First-principles data

hydrogenated amorphous silicon-carbon alloy (a-SiC:H) with 42 at.% H (model composition Si₄₀C₄₄H₆₀), reaction Si-C + HCl → Si-Cl + H-C of one molecule with one Si-C bond, at one 1.88 Å bond picked for a low transition state, with the attacked Si bonded to 3 C and 1 Si, and the leaving C to 2 H and 2 Si at angles of 111°, 111° and 112° to the bond, before the molecule comes by r2SCAN+rVV10 (remark: the glass is a bond-switching model) -> Bader charge of the attacked Si 2.12 e, Bader charge of the leaving C -1.38 e
Si₄₆N₃₂C₂₆H₂₈ model of a-SiCN:H at 21 at% H, reaction Si-H + H2 → Si-H + H2 of one molecule with one Si-H bond, at one 1.47 Å bond picked for a low transition state, with the attacked Si bonded to 1 H, 2 N and 1 C, and the leaving H to 1 Si, in the product by r2SCAN+rVV10 (remark: the glass is a bond-switching model) -> Bader charge of the attacked Si 2.86 e, Bader charge of the molecule's attacking H -0.67 e
amorphous SiOCN with 11% H (modelled as Si40O40N18C10H14), reaction Si-O + HBr → Si-Br + H-O of one molecule with one Si-O bond, at one 1.64 Å bond picked as typical, with the attacked Si bonded to 2 O and 2 C, and the leaving O to 2 Si at an angle of 120° to the bond, with the molecule beside it, before it reacts by r2SCAN+rVV10 (remark: the glass is a bond-switching model) -> Bader charge of the attacked Si 2.98 e, Bader charge of the leaving O -1.64 e, Bader charge of the molecule's Br -0.08 e, Bader charge of the transferred H 0.12 e
Hf₂Si₂O₅N₂ in the amorphous state, reaction Si-O + HBr → Si-Br + H-O of one molecule with one Si-O bond, product structure for a typical bond of length 1.59 Å, where the Si under attack has 4 O neighbors and the departing O has 1 Si and 1 Hf, at 129° to the bond by r2SCAN+rVV10 (remark: a learned potential made the glass; other bonds change too; the molecule splits at another bond first; the attacked bond doesn't fully break) -> Bader charge of the attacked Si 3.22 e, Bader charge of the leaving O -1.45 e, Bader charge of the molecule's Br -0.62 e, Bader charge of the transferred H 0.65 e